Computed values

crystal	system	method	shortest P-F distance (center to ligand) [Å]	longest P-F distance (center to ligand) [Å]	smallest F-P-F angle [degrees]	largest F-P-F angle [degrees]
gaseous PF5	name: phosphorus pentafluoride	ωB97X-D3(BJ)	1.547	1.585	90	180